1. ZnMg<sub>2</sub>CdS<sub>4</sub> [P3m1], P3m1 chemical order, 20% hetero-pairs: HSE06 cell volume per atom 22.7 Å³/atom
2. MoWNb<sub>2</sub>Se<sub>8</sub> [Pmm2]: GFN1-xTB (tight binding) cell volume per atom 18.5 Å³/atom
3. Ge<sub>4</sub>S<sub>2</sub>SeTe [R3m], R3m chemical order, 30% hetero-pairs: PBEsol (remark: doubtful: it relaxed to a cell whose proportions differ from the given one's by over 8%) cell volume per atom 21.6 Å³/atom
4. CoPt2Cu2Al [Fmm2]: PET-OMat-S (machine-learned potential) cell volume per atom 13.9 Å³/atom
5. HfCu [Pm-3m]: MACE-MPA-0 (machine-learned potential) cell volume per atom 16.9 Å³/atom
6. Sc3Ni4Zn2 [C2/m]: r2SCAN+rVV10 cell volume per atom 14.5 Å³/atom
7. VHf<sub>2</sub>Se<sub>4</sub>Te<sub>2</sub> [C2/m], at 1.5 GPa: r2SCAN+D3(BJ) cell volume per atom 24.4 Å³/atom
8. CdHf<sub>3</sub>C<sub>2</sub> [P6<sub>3</sub>/mmc], under biaxial strain of +2.4% in the (11-20) plane: PET-OMAD-S (machine-learned potential) cell volume per atom 16.1 Å³/atom
9. ordered Ba<sub>0.25</sub>Ca<sub>0.75</sub>O<sub>3</sub> [C2]: r2SCAN cell volume per atom 13.4 Å³/atom
10. SrHg<sub>4</sub>As<sub>2</sub> [R-3m], under uniaxial strain of -2.4% in the [11-20] direction: PBEsol cell volume per atom 24.4 Å³/atom
11. Ti<sub>2</sub>CoS<sub>4</sub> [C2/m]: PBEsol cell volume per atom 14.8 Å³/atom
12. Na<sub>2</sub>CsAs [R-3m]: PET-OMat-S (machine-learned potential) cell volume per atom 36.0 Å³/atom